Simulation summary

crystal & case & method & remark & angle between the chain axis and the surface normal [deg] \\
\hline
hydroxylated m-HfO$_{2}$(-111), 2.3 terminal OH nm⁻² and 2.3 bridging OH nm⁻² & ordered monolayer of the silanetriol C18H40O3Si (O-H* + R-Si(OH)3 → O-Si(OH)2R* + H2O, R = octadecyl), molecules packed at 2.29 per nm², 1 to a cell & rev-vdW-DF2 & this kind of calculation missed its lab check; such tilts were far too large; the silanes aren't cross-linked; protons moved, so the layer isn't quite the equation's product; includes a rearrangement of the surface & 67 \\